Calculations on the gas-phase reaction HfCl3(acac) → HfCl2(acac) + Cl (acac: acetylacetonato) with a collision-limit estimate on r2SCAN-D4//PBE0-D3(BJ) (remark: not checked against measurements) yield a log10(k∞,max/s⁻¹) at 200 °C of -29.1, a log10(k∞,max/s⁻¹) at 300 °C of -21.1 and a log10(k∞,max/s⁻¹) at 400 °C of -15.5.